According to r2SCAN+rVV10//rev-vdW-DF2, the bond-breaking step that turns adsorbed CH$_3$CH$_2$C into adsorbed CH$_3$CHC plus hydrogen adatom on Al/Sc-terminated Al$_3$Sc(111) (remark: not checked against measurements) has an energy of reaction with all species adsorbed separately of -0.36 eV.

At the r2SCAN+rVV10//rev-vdW-DF2 level, Ti(NH)Cl$_2$* → TiCl$_2$* + NH* on N/Ti-terminated TiN(100) (remark: the same calculation in rev-vdW-DF2 missed its lab check; the barrier may be too low, as DFT didn't follow the whole path) shows an E$_{TS}$ − E$_{IS}$, with the adsorbed reactant as initial state of 2.56 eV.

At the r²SCAN level, interstitial N at the 30° Shockley partial in Si [Fd-3m] (Burgers vector 1/6⟨112⟩, line along ⟨110⟩, glide plane (111), core structure: glide set, with its core atoms paired along the line, one defect per 15.4 Å of line) (remark: not checked against measurements) shows a (+1/0) transition level above the bulk valence band maximum for the defect at the dislocation core of 0.28 eV, a (0/-1) transition level above the bulk valence band maximum for the defect at the dislocation core of 0.48 eV, a charge transition level ε(+1/0) in the bulk, relative to the VBM of 0.24 eV and a charge transition level ε(0/-1) in the bulk, relative to the VBM of 0.57 eV.

At the PBE0-D3(BJ) level, the gas-phase reaction Cu(hfac)(PF3) → Cu(hfac) + PF3 (hfac: hexafluoroacetylacetonato) shows a r(Cu-P), leaving ligand, reactant geometry of 2.077 angstrom, a total Wiberg-Mayer bond index to the leaving ligand of 0.64, a relaxed force constant of the breaking bond of 195 N/m, a Bader fragment charge of the leaving ligand before dissociation of 0.10 e and an electronic dissociation energy to unrelaxed fragments of 164 kJ mol⁻¹.